According to PBEsol, NiFe in C2/m (-1.5% biaxial strain in the (100) plane) has an electronic DOS in a window of about ±0.2 eV centered on the Fermi energy of 0.872 states/eV per atom, a mean Fermi speed of 3.011 10⁵ m/s, a near-EF spin polarization of -61.36 % and a largest single-site spin moment (m_max) of 2.631 μ_B. In experiments on unstrained Fe0.5Ni0.5 (alloy, Fm-3m), the ordered moment is 2.54 μB (single crystal, for Fe, 300 K, disordered, neutron scattering).
According to PBEsol, tungsten trisulfide in Pm-3m, cubic has an electronic DOS in a window of about ±0.2 eV centered on the Fermi energy of 0.622 states/eV per atom and a mean Fermi speed of 5.416 10⁵ m/s.
At the PBE level, rock-salt indium monoselenide in Fm-3m, cubic shows an electronic DOS in a window of about ±0.2 eV centered on the Fermi energy of 0.521 states/eV per atom and a mean Fermi speed of 8.043 10⁵ m/s.
At the PBE level, TiTa2NbRu4 in Cmmm, orthorhombic (4 GPa) shows an electronic DOS in a window of about ±0.2 eV centered on the Fermi energy of 0.902 states/eV per atom.
At the PBE level, CuAuO2 in R-3m, rhombohedral (4 GPa) shows an electronic DOS in a window of about ±0.2 eV centered on the Fermi energy of 0.766 states/eV per atom, a mean Fermi speed of 2.830 10⁵ m/s, a near-EF spin polarization of 10.16 % and a largest single-site spin moment (m_max) of 0.554 μ_B.
According to PBE, VFeCoGe in F-43m (-0.75% uniaxial strain along [111]) has an electronic DOS in a window of about ±0.2 eV centered on the Fermi energy of 0.501 states/eV per atom, a mean Fermi speed of 1.930 10⁵ m/s, a near-EF spin polarization of 83.34 %, a largest single-site spin moment (m_max) of 1.078 μ_B, an E(ε) − E(0) of 0.662 meV atom⁻¹ and an axial stress under uniaxial loading (tensile positive) of -2.179 GPa.
According to PBE, TiNbO4 in I-4m2 (+3.6% biaxial strain in the (001) plane, other dimensions held) has an electronic DOS in a window of about ±0.2 eV centered on the Fermi energy of 0.585 states/eV per atom, a near-EF spin polarization of 75.97 %, a largest single-site spin moment (m_max) of 0.485 μ_B, an E(ε) − E(0) of 39.40 meV atom⁻¹ and an average in-plane stress (tensile positive) of 12.89 GPa.
At the PBE level, HfZr2VN2 in Amm2, orthorhombic shows an electronic DOS in a window of about ±0.2 eV centered on the Fermi energy of 0.520 states/eV per atom.
At the LAK level, Zr4Al3 in P6/mmm, hexagonal shows an electronic DOS in a window of about ±0.2 eV centered on the Fermi energy of 0.414 states/eV per atom.
According to PBEsol, fcc indium has an electronic DOS in a window of about ±0.2 eV centered on the Fermi energy of 0.452 states/eV per atom and a mean Fermi speed of 14.58 10⁵ m/s.
According to PBE, K2HgAs in P63/mmc (+2% biaxial strain in the (10-10) plane, other dimensions held) has an electronic DOS in a window of about ±0.2 eV centered on the Fermi energy of 0.456 states/eV per atom.
At the SCAN level, ZrCd2 in I4/mmm, tetragonal (with the lattice vectors of ZrAg2) shows an electronic DOS in a window of about ±0.2 eV centered on the Fermi energy of 1.104 states/eV per atom and a mean Fermi speed of 3.138 10⁵ m/s.
According to r2SCAN, Sb in Im-3m has an electronic DOS in a window of about ±0.2 eV centered on the Fermi energy of 0.592 states/eV per atom.
According to MS2, FeCo2Ni in P4/mmm, tetragonal ([100] axis strained uniaxially by +2%) has an electronic DOS in a window of about ±0.2 eV centered on the Fermi energy of 0.586 states/eV per atom, a mean Fermi speed of 4.311 10⁵ m/s, a near-EF spin polarization of -50.10 % and a largest single-site spin moment (m_max) of 2.725 μ_B.
According to PW91, Nb4MoN5 in R-3m (at 10 GPa) (remark: doubtful) has an electronic DOS in a window of about ±0.2 eV centered on the Fermi energy of 0.476 states/eV per atom.
According to optB88-vdW, Ta4NbC5 in R-3m, rhombohedral ((0001) plane strained biaxially by +1%) has an electronic DOS in a window of about ±0.2 eV centered on the Fermi energy of 0.351 states/eV per atom.